Simulation summary

orthorhombic BeSnN2 (Pna2_1), Sn-site Al / a hydrogen-like model (on r2SCAN+rVV10's band mass) (remark: a hydrogen-like estimate) / Al acceptor level above the valence band maximum: 0.07 eV / energy separation between the deepest defect level and the nearest band edge: 0.07 eV